[vdW-DF-C09] β-NaFeO2-type zinc germanium dinitride: calculated band-gap energy = 2.07 eV [measured: band gap 3.3 eV (orthorhombic, direct)]
[HSE06] monoclinic Nb-Pt-Pd compound NbPt2Pd6(100) surface (space group C2/m, #12), d_slab = 11.1 Å: calculated band-gap energy = 0.00 eV
[HSE06] monoclinic Zn3Sb2O6 (space group P2_1/c, #14): calculated band-gap energy = 4.15 eV
[HISS] ScFe4P2 (space group P42/mnm), (100) surface, 10.2 Å film: calculated band-gap energy = 0.00 eV
[r2SCAN] monoclinic lanthanum copper fluoride (LaCu2F6) (space group C2/m, #12), (110) slab, d_slab = 14.7 Å: calculated band-gap energy = 0.00 eV
[rev-vdW-DF2] rhombohedral HfSHBr (space group R3m, #160): calculated band-gap energy = 2.17 eV
[HSE12] Ba3WO6 (space group C2/m), (010) surface, 12.1 Å film: calculated band-gap energy = 4.21 eV
[HSE06] hexagonal francium arsenide (Fr3As) (space group P6_3/mmc, #194), (0001) slab, d_slab = 17.0 Å: calculated band-gap energy = 0.00 eV